Calculated properties

IrMn3Zr2 in #166, (0001) face | DFT (r2SCAN) | surface energy σ 2.2 J/m²
Sn2ZnAs3 in #9, (13-1) face | DFT (r2SCAN) | surface energy σ 0.3 J/m²
Hf2Te3 in #148, (2-1-16) face | r2SCAN+rVV10 | surface energy σ 0.7 J/m²
K7Cs2 in #166, (10-11) face | DFT (r2SCAN) (remark: perhaps lowered by a distortion) | surface energy σ 0.1 J/m²